Simulation summary

RbBaAlF6 (F-43m, no. 216) by DFT (r2SCAN) → density 4.44 g/cc, energy above the lowest-energy combination of other phases 8 meV per atom, cohesive energy Ec 5.14 eV atom⁻¹
LiIn (Pm-3m, no. 221) by DFT (PBEsol) → density 5.42 g/cc, total DOS at the Fermi energy 0.29 per eV per atom; vs observed: LiIn (Fd-3m): density = 5.158 g/cm³ (single crystal, 293 K)